Calculated properties

the gas-phase oxidative addition Pt(CH3)2(CO) + GeH4 → PtH(GeH3)(CH3)2(CO) | collision-limit rate theory on PBE0-D3(BJ)//ωB97X-D3(BJ) (remark: the same calculation in ωB97M-V missed its lab check on rates; no saddle was found, and the real rate may be far lower; a species has a lower, rearranged form; may be far slower at low pressure; the bond is only partly broken in the product) | log10 of an upper bound on the rate constant in cm³ molecule⁻¹ s⁻¹ (100 °C, high-pressure limit) -9.5 | log10 of an upper bound on the rate constant in cm³ molecule⁻¹ s⁻¹ (200 °C, high-pressure limit) -9.5 | log10 of an upper bound on the rate constant in cm³ molecule⁻¹ s⁻¹ (300 °C, high-pressure limit) -9.4 | log10 of an upper bound on the rate constant in cm³ molecule⁻¹ s⁻¹ (400 °C, high-pressure limit) -9.4
cubic SrTiO3 (Pm-3m) with Cl on 4.17% of the O sites (2.1×10²¹ cm⁻³), periodic array of neutral dopants, at the undoped r2SCAN lattice, no spin-orbit coupling | HSE06 on r2SCAN geometries (remark: not checked against measurements; forms that distort the whole host were lower) | number of free electrons per dopant 1
a shorted capacitor of polar (Pca21) Hf0.5Zr0.5O2 (001) between Si-ended CoSi2(001) electrodes, 8 cation planes thick, ordered alloy, fluorite-type CoSi2 strained to fit the film, abrupt single-domain model, polarization counted from cubic fluorite, with 1 O added for each outermost cation at its top interface, polarized toward the top interface, at the interface that the polarization points toward | r2SCAN+rVV10 (remark: not checked against measurements; the electrode is strained by up to 5.1%; an electrode reconstructed) | areal density of contacts from the film's Zr to the electrode's Si 15.1 per nm² | shortest length of contacts from the film's Zr to the electrode's Si 3.30 Å | mean length of contacts from the film's Zr to the electrode's Si 3.31 Å
amorphous In-Ga-O with In:Ga = 1:5, O atom (bonded to 4 Ga; to 3 Ga without the defect; 4.00 Å from the defect) at an O vacancy with one H 3.2 Å away (charge -1; as H on metal; the missing O was bonded to 3 Ga; the metals nearest to the vacant site are Ga at 1.6 Å, In at 1.8 Å, Ga at 2.1 Å, Ga at 3.1 Å and Ga at 3.4 Å) | LAK on r2SCAN geometries (remark: such values missed their lab check; a learned potential made the glass; metals trap two of the electrons, and in HSE06 such forms are almost never as stable as charge +1; the sign means little, as η is near 1) | quadrupole coupling C_Q of ¹⁷O -1.46 MHz
orthorhombic antimony trisulfide, point defect Ruᵢ, μ_i = μ_i(pure element) for every species | r2SCAN+rVV10 with HSE06 band edges (remark: a lower state may be missing; not checked against measurements) | formation energy with Fermi level in mid gap 0.73 eV | most stable charge with Fermi level in mid gap 2 e
bare Rh(111) surface, band of the Mo-F stretch of F bonded to Mo and Rh (the higher in wavenumber of 2 such; one mode per cell) at the reacting site after the step MoF6 → MoF5* + F*, cell area 1.0 nm² | rev-vdW-DF2 (remark: the product may have lower forms) | mean length of the stretching bonds 1.946 Å
interstitial-type O defect near the boundary of non-crystalline HfO₂ on non-crystalline InGaZn₄O₇, 0.1 Å into amorphous InGaZn₄O₇ from interface 2, bonded to 2 O at charge +2 and to 1 Ga + 1 Hf + 1 Zn at charge -2 | HSE06 hybrid DFT (remark: one site in one model; the glass itself may hold the carrier; this method missed its lab check) | transition level above valence band of amorphous HfO2 (+1/0) 1.74 eV | transition level below conduction band of amorphous HfO2 (+1/0) 3.81 eV
Si2CN4 (space group Aea2), Ir on C's site | DD-RSH-CAM | zero phonon line (hole capture at charge -2) 4.96 eV | relaxation energy (hole capture at charge -2) 1.15 eV | mean phonon energy (hole capture at charge -2) 92 meV | classical barrier to nonradiative capture (hole capture at charge -2) 3.16 eV | emission peak if radiative (hole capture at charge -2) 3.81 eV | emission width at 300 K (hole capture at charge -2) 0.79 eV
carbon (C) (space group P6₃/mmc), graphite-like structure, under pure shear stress on (10-10) along [-12-10] | r2SCAN+rVV10 (remark: past the first instability in r2SCAN+rVV10) | distance between the C-C neighbours that the load stretches most (at 1.4% shear strain) 1.424 Å | distance between the C-C neighbours that the load stretches most (at 3.5% shear strain) 1.433 Å | distance between the C-C neighbours that the load stretches most (at 7% shear strain) 1.450 Å | distance between the C-C neighbours that the load stretches most (at 10.5% shear strain) 1.467 Å | distance between the C-C neighbours that the load stretches most (at 14% shear strain) 1.486 Å | distance between the C-C neighbours that the load stretches most (at 17.5% shear strain) 1.507 Å
free-standing rutile (P42/mnm) TiO₂(110) slab with 6 cation layers, unterminated 2×1 slab cell, 38 Å², 1 Ge replacing Ti, dopants in the middle of the slab | one-shot HSE06 on r2SCAN+rVV10 orbitals and geometries (remark: not checked against measurements; one-shot gaps come out too wide in this compound; the k-mesh can miss a band edge) | electron affinity (mean of both faces) 4.51 eV | calculated band gap (counting any surface states) 3.80 eV
baddeleyite-type hafnium oxide, Va_O-Ti_Hf associate, O site, CN = 4 (Hf), d_avg = 2.20 Å, M = 1 μB (q = -1), 2 μB (q = -2) | r2SCAN meta-GGA | mass-weighted displacement ΔQ between the charge states (-1/-2) 1.54 amu^½ Å | largest displacement of an atom between the charge states (-1/-2) 0.13 Å
Cl dopant at the O site of amorphous Ga-Zn-O with cation ratio Ga:Zn = 1:5 | HISS (remark: a learned potential made the glass; not checked against measurements) | standard deviation over sites of the Fermi level, counted upwards from the conduction band minimum, at which the ion takes two electrons and parts into a neutral O vacancy and a distant ion (charge +1) 0.35 eV
a single Pd adatom on two layers of pseudomorphic Pd on Mo(110) | r2SCAN+rVV10 (remark: probably depends on the cell's size; the added element's arrangement is assumed) | distance to the nearest Pd atom (at the easiest hop's saddle) 2.51 Å | height above the clean surface's outermost atom (at the easiest hop's saddle) 1.91 Å | Bader charge (at the easiest hop's saddle) 0.03 e | magnitude of its Hirshfeld spin moment (at the easiest hop's saddle) 0.13 μB
boron nitride (BN) (space group F-43m), B PKA, E_recoil = 117 eV, single run, T = 0 K, N = 184 atoms, CN = 4 (N), PKA direction [-1 1 0.2], 43° off the PKA→N bond vector, impact parameter b = 0.3 Å to B 2.5 Å ahead | r2SCAN meta-GGA (remark: not checked against measurements) | energy stored in the relaxed damage 30.17 eV
Ta2N (space group P-31m), C migration by the interstitial mechanism, at rest C takes a site of N and pushes that atom out, at the highest saddle for diffusion in three dimensions, C next to 4 Ta, host N displaced off the lattice sites | r2SCAN meta-GGA (remark: rough, from a coarse k-mesh) | relaxation volume 7.7 Å³
CH₄* on m-ZrO₂(001) fluorinated with 7.5 bridging F per nm², adsorbed as the whole molecule, 0.93 per square nanometre | r2SCAN+rVV10 (remark: not checked against measurements) | adsorption energy (negative if bound) -0.28 eV
zinc-blende GaP (space group F-43m), Ir on Ga's site, net spin 0 μB at charge +2 and 1 μB at charge +1 | HSE06 hybrid DFT (remark: such energies were too low in their lab check) | vertical emission energy if radiative (electron capture at charge +2) 1.85 eV | vertical photoionization energy (electron release from charge +1) 2.24 eV | vertical photoionization energy (hole release from charge +2) 0.41 eV
gaseous GeMeCl3, name: trichloro(methyl)germane | G0W0@ωB97X-D3(BJ)//ωB97X-D3(BJ) (remark: not checked against measurements) | binding energy of occupied level 7 (counted from the highest, with levels of like energy grouped) 23.7 eV | binding energy of occupied level 8 (counted from the highest, with levels of like energy grouped) 25.0 eV | binding energy of occupied level 9 (counted from the highest, with levels of like energy grouped) 26.4 eV
5-atom Pd cluster on TiN(111) capped by 1 ML O occupying the N sites of the following layer, putative global minimum, unreacted with the surface | DFT (PBEsol) (remark: the same calculation in r2SCAN+rVV10 missed its lab check; an idealized termination) | binding energy per atom against isolated adatoms (positive if bound) 0.79 eV | energy to detach one atom as an isolated adatom 1.12 eV | energy per atom relative to the bulk metal 1.88 eV | binding energy per atom against free atoms (positive if bound) 2.56 eV | energy to split into adsorbed clusters of 3 and 2 atoms 2.63 eV
the gas-phase ligand exchange Ir(Me-amd)(CO)2 + BH3 → IrH(CO)2 + BH2N(C(CH3)(NCH3))(CH3), Me-amd: N,N'-dimethylacetamidinate | ωB97X-D3(BJ) | reaction entropy at 298 K and 1 bar 32.4 J/(mol K)
amorphous In-Zn-O with In:Zn = 1:3, O atom (neighbours Zn at 2.01 Å (which has 4 O), Zn at 2.02 Å (4 O), In at 2.17 Å (5 O), In at 2.36 Å (5 O); 2.58 Å from the defect) at an O vacancy (charge +2; the missing O was bonded to 2 In and 2 Zn; nearest metals In at 2.4 Å, In at 2.5 Å, Zn at 2.5 Å, Zn at 2.9 Å and Zn at 2.9 Å) | HSE06 on r2SCAN geometries (remark: such values missed their lab check; a learned potential made the glass; the sign means little, as η is near 1) | quadrupole coupling C_Q of ¹⁷O -2.24 MHz | field-gradient asymmetry η 0.83
interstitial H in amorphous In-Mg-Zn-O with an In:Mg:Zn atomic ratio of 3:1:2 | r2SCAN meta-GGA (remark: a learned potential made the glass; not checked against measurements; some of its traps are shallow in r2SCAN, and may ionise in a larger cell) | standard deviation over sites of the energy as a hydroxyl beside two trapped electrons less that as a hydride (charge -1) 0.38 eV
Ta4N3 (space group I4/mmm), interstitial Si, vacancy-ordered rock-salt structure | RPBE on r2SCAN geometries (remark: not checked against measurements) | solution energy (against bulk Si) 3.63 eV
hydroxylated (0001) surface of wurtzite ZnO with 5.6 bridging OH groups per nm², Si atom (bonded to 3 H, and to O of the surface) of intact adsorbed SiH4, surface coverage 0.92 nm⁻² | r2SCAN ΔSCF on r2SCAN+rVV10 geometries (remark: its lab check passed, but had no case like this; the slab has an unscreened polarization field; the slab's own field lowers the top's lines by roughly 0.2 eV against the substrate's; at best metastable, as a reacted form is lower; a bond of the surface opens) | core-level Si 2p3/2 binding energy (from the vacuum level of the adsorbate-free surface, calibrated to one measured line) 104.25 eV